{"compound": "CuF3", "space_group": "P6322", "method": "r²SCAN", "remark": "without LO-TO splitting", "top optical phonon [cm-1]": 537}
{"compound": "rhombohedral KLaIn2Br6", "space_group": "R3, rhombohedral", "system": "constrained to the KYIn2Br6 lattice", "method": "r²SCAN", "remark": "without LO-TO splitting", "top optical phonon [cm-1]": 160}